crystal	symmetry	theory	computed smallest direct gap [eV]
Ga7P4As3	R3m	vdW-DF-C09	0.866